First-principles data

Pd2In3 (P-3m1) / HSE / density of states within about 0.4 eV of the Fermi level: 0.238 states/eV per atom